DFT results

According to vdW-DF2, platinum (Pt) has a spin moment of Pt of 0.00 μB.